At the r2SCAN+rVV10//rev-vdW-DF2 level, the SiH3Cl adsorbate on the Si termination of NbSi2(10-12) with an existing CH3 adlayer (7.8 CH3 nm⁻²) (1.53 nm² of surface per periodic cell) (remark: the same calculation in rev-vdW-DF2 missed its lab check on clean surfaces; the surface itself rearranges; the layer rearranges into a higher form than its reference, and a lower one may exist; may include a further rebuilding of the surface) shows a chemisorption or physisorption energy (negative if bound) of -0.44 eV.
According to RPBE//rev-vdW-DF2, SiH3N(CH3)2 on EtCp-precovered (1.9 nm⁻²) Ni/Si-terminated NiSi(111) (1.54 nm² of surface per periodic cell) (remark: the same calculation in rev-vdW-DF2 missed its lab check on clean surfaces) has a chemisorption or physisorption energy (negative if bound) of 0.60 eV.
According to r2SCAN+rVV10, C2H4 on 1 ML Cl-capped Si(111) (one Cl atop each top Si) (molecularly adsorbed at 0.87 per nm²) (remark: not checked against measurements) has an E_slab+ads − E_slab − E_ads,free of -0.16 eV.
According to optB88-vdW//rev-vdW-DF2, MoI4 adsorbed on a silicon-terminated Mo3Si(110) slab precovered with 14.8 hydrogen atoms per nm² (1.35 nm² of surface per periodic cell) (remark: the same calculation in rev-vdW-DF2 missed its lab check on clean surfaces; the layer rearranges into a higher form than its reference, and a lower one may exist; an adsorbed state may be short-lived) has a chemisorption or physisorption energy (negative if bound) of -3.06 eV.
At the r2SCAN+rVV10 level, SiMe3(NMe2) adsorbed on GaN(0001), with three Cl for every four top Ga atoms (molecularly adsorbed at 0.95 per nm²) (remark: not checked against measurements; the gap nearly closes, so it's sensitive to the cell and method; the slab has an unscreened polarization field) shows an E_slab+ads − E_slab − E_ads,free of -0.49 eV.
At the rev-vdW-DF2//r2SCAN+rVV10 level, N2O/aminated m-HfO2(001) (3.8 μ-NH2 and 3.8 μ-OH per nm²) (molecularly adsorbed at 0.95 per nm²) (remark: not checked against measurements; the surface is metastable, as it has a lower form) shows an E_slab+ads − E_slab − E_ads,free of -0.26 eV.
At the rev-vdW-DF2 level, N2O adsorbed on Rh(111) precovered with 3.0 CH2CHCH2 per nm² (1.01 nm² cell) (remark: this method missed its lab check on clean surfaces) shows a chemisorption or physisorption energy (negative if bound) of -0.74 eV and a change in adsorption energy relative to the clean surface (positive = weaker binding) of -0.14 eV.
According to r2SCAN+rVV10, MgCp2 adsorbed on fluorinated rutile TiO2(110), with 5.2 terminal F and 5.2 bridging F per nm² (molecularly adsorbed at 0.87 per nm²) (remark: not checked against measurements; partly dissociated, with a bond stretched by over 18%; the gap nearly closes, so it's sensitive to the cell and method; depends on the slab's thickness; the surface is metastable, as it has a lower form) has an E_slab+ads − E_slab − E_ads,free of -1.74 eV.
According to r2SCAN+rVV10, SiMe3Cl adsorbed on AlN(10-10), with one NH2 on each top Al and one H on each top N (molecularly adsorbed at 1.08 per nm²) (remark: not checked against measurements) has an E_slab+ads − E_slab − E_ads,free of -0.43 eV.
According to optB88-vdW//rev-vdW-DF2, Al(CH3CH(CH2)CH3)3 adsorbed on Al-terminated RuAl(100) precovered with 6.2 CO per nm² (1.61 nm² of surface per periodic cell) (remark: the same calculation in rev-vdW-DF2 missed its lab check on clean surfaces; the layer rearranges into a higher form than its reference, and a lower one may exist; an adsorbed state may be short-lived) has a chemisorption or physisorption energy (negative if bound) of -1.89 eV.
At the HSE06-D3//r2SCAN+rVV10 level, Ti(NMe2)4 adsorbed on bare In0.5Ga0.5As(110) (molecularly adsorbed at 0.51 per nm²) (remark: the same calculation in r2SCAN+rVV10 missed its lab check; the alloy is an ordered stand-in) shows an E_slab+ads − E_slab − E_ads,free of -1.71 eV.
According to rev-vdW-DF2, CH3 on O-precovered Mo(110) (10.7 O/nm²) (1.12 nm² of surface per periodic cell) (remark: this method missed its lab check on clean surfaces; the layer has a lower arrangement that the search missed) has a chemisorption or physisorption energy (negative if bound) of -2.38 eV.
According to vdW-DF2, ruthenocene on clean Ta(110) (molecularly adsorbed at 0.81 per nm²) (remark: the same calculation in r2SCAN+rVV10 missed its lab check; partly dissociated, with a bond stretched by over 18%) has an E_slab+ads − E_slab − E_ads,free of -2.21 eV.
At the rev-vdW-DF2 level, CH2NCCH adsorbate on Al/Cu-terminated θ-phase CuAl2(101) (remark: this method missed its lab check) shows a chemisorption or physisorption energy (negative if bound) of -2.61 eV and a ΔE_f (vs. CH4(g), NH3(g), H2(g)) of 4.64 eV.
According to optB88-vdW//rev-vdW-DF2, the H2O2 adsorbate on Ir(111) precovered with acetylacetonate (acac) at an areal density of 3.1 nm⁻² (1.61 nm² cell, acac: acetylacetonate) (remark: the same calculation in rev-vdW-DF2 missed its lab check on clean surfaces; the layer has a lower arrangement that the search missed; the search may have missed a lower arrangement of the layer) has a chemisorption or physisorption energy (negative if bound) of -0.52 eV.
According to rev-vdW-DF2, H2 adsorbed on Al/Co-terminated CoAl(110) precovered with 7.7 Cl per nm² (0.91 nm² cell) (remark: this method missed its lab check on clean surfaces; it may split as it lands) has a chemisorption or physisorption energy (negative if bound) of -0.07 eV.
At the rev-vdW-DF2 level, Al(C2H5)2Cl adsorbed on the Al-terminated Ni2Al3(10-11) surface (remark: this method missed its lab check) shows a chemisorption or physisorption energy (negative if bound) of -1.84 eV and a formation energy relative to Al(s), CH4(g), HCl(g) and H2(g) of -0.11 eV.
At the rev-vdW-DF2 level, the CH3 adsorbate on a NiAl(110) slab with Al/Ni termination and 3.7 preadsorbed C5H5 per nm² (1.64 nm² of surface per periodic cell) (remark: this method missed its lab check on clean surfaces) shows a chemisorption or physisorption energy (negative if bound) of -1.72 eV.
According to r2SCAN+rVV10//rev-vdW-DF2, Co(CO)4_ad on the CoSi(100) facet terminated by both Co and Si and already bearing H adatoms at an areal density of 12.8 nm⁻² (1.17 nm² of surface per periodic cell) (remark: the same calculation in rev-vdW-DF2 missed its lab check on clean surfaces; the layer rearranges into a higher form than its reference, and a lower one may exist; it may split as it lands; the slab's lower magnetic state isn't used) has a chemisorption or physisorption energy (negative if bound) of -1.51 eV.
According to r2SCAN+rVV10, dicobalt hexacarbonyl tert-butylacetylene adsorbed on amorphous Al2O3 with 7.2 F per nm² (molecularly adsorbed at 0.45 per nm²) (remark: not checked against measurements; one small patch, and a learned potential made the glass; the surface is metastable, as it has a lower form) has an E_slab+ads − E_slab − E_ads,free of -1.33 eV.
At the RPBE//rev-vdW-DF2 level, the CH3CH2I adsorbate on Ru(0001) precovered with acetylacetonate (acac) at an areal density of 2.5 nm⁻² (1.59 nm² cell, acac: acetylacetonate) (remark: the same calculation in rev-vdW-DF2 missed its lab check on clean surfaces) shows a chemisorption or physisorption energy (negative if bound) of 0.74 eV.
At the RPBE//rev-vdW-DF2 level, W(CH3)6 adsorbed on Si-terminated tetragonal WSi2(112) precovered with 4.8 CH3 per nm² (1.24 nm² cell) (remark: the same calculation in rev-vdW-DF2 missed its lab check on clean surfaces) shows a chemisorption or physisorption energy (negative if bound) of 0.16 eV and a change in adsorption energy relative to the clean surface (positive = weaker binding) of -0.21 eV.
According to r2SCAN+rVV10, ZrCl4 on the bare niobium (110) surface (molecularly adsorbed at 0.81 per nm²) (remark: this method missed its lab check; partly dissociated, with a bond stretched by over 18%) has an E_slab+ads − E_slab − E_ads,free of -4.13 eV.
At the r2SCAN+rVV10//rev-vdW-DF2 level, SiH3Cl adsorbed on Si-terminated CoSi2(111) precovered with 1.3 iPr-amd per nm² (1.49 nm² cell, iPr-amd: N,N'-diisopropylacetamidinate) (remark: the same calculation in rev-vdW-DF2 missed its lab check on clean surfaces) shows a chemisorption or physisorption energy (negative if bound) of -0.39 eV.
At the rev-vdW-DF2 level, GaMe3 adsorbed on bare Ag(111) (coverage 0.87 per nm², intact) (remark: the same calculation in r2SCAN+rVV10 missed its lab check) shows an E_slab+ads − E_slab − E_ads,free of -0.53 eV.
At the rev-vdW-DF2//r2SCAN+rVV10 level, Si2H6 on Si0.5Ge0.5(100) whose Si–Ge dimers carry OH on Si and H on Ge, alternating sides along the row (molecularly adsorbed at 0.82 per nm²) (remark: not checked against measurements; one random arrangement of the alloy; at best metastable, as a reacted form is lower in r2SCAN+rVV10) shows an E_slab+ads − E_slab − E_ads,free of -0.42 eV.
According to HSE06-D3//r2SCAN+rVV10, WCl5 adsorbed on hydroxylated β-Ga2O3(010), with 5.8 terminal OH and 5.8 bridging OH per nm² (coverage 0.73 per nm², intact) (remark: not checked against measurements; a bond of the surface opens) has an E_slab+ads − E_slab − E_ads,free of -2.74 eV.
According to RPBE-D3//r2SCAN+rVV10, RuCp2 adsorbed on Ge(110), with one H on each top Ge atom (molecularly adsorbed at 0.74 per nm²) (remark: not checked against measurements) has an E_slab+ads − E_slab − E_ads,free of -0.42 eV.
According to ωB97M-V//r2SCAN+rVV10, WCl5 adsorbed on α-cristobalite SiO2(101) with 4.9 Si-CH3 per nm² (coverage 0.61 per nm², intact) (remark: not checked against measurements; at best metastable, as a reacted form is lower in r2SCAN+rVV10) has an E_slab+ads − E_slab − E_ads,free of -0.46 eV.
At the rev-vdW-DF2//r2SCAN+rVV10 level, O3 on hydroxyl-covered monoclinic ZrO2 (-111) with μ1-OH, bridging OH and H2O densities of 2.3, 2.3 and 2.3 nm⁻², respectively (molecularly adsorbed at 0.75 per nm²) (remark: not checked against measurements) shows an E_slab+ads − E_slab − E_ads,free of -0.70 eV.
According to RPBE//rev-vdW-DF2, HI_ads on platinum (111) (remark: the same calculation in rev-vdW-DF2 missed its lab check; some starts fell apart, so it may be short-lived) has a chemisorption or physisorption energy (negative if bound) of -0.09 eV.
At the RPBE//rev-vdW-DF2 level, CH3 adsorbed on Al-terminated Al3Ti(110) precovered with 5.7 Al(CH3) per nm² (1.4 nm² cell) (remark: the same calculation in rev-vdW-DF2 missed its lab check on clean surfaces; the layer rearranges into a lower form than its reference; the search may have missed a lower arrangement of the layer) shows a chemisorption or physisorption energy (negative if bound) of -1.42 eV and a change in adsorption energy relative to the clean surface (positive = weaker binding) of 0.19 eV.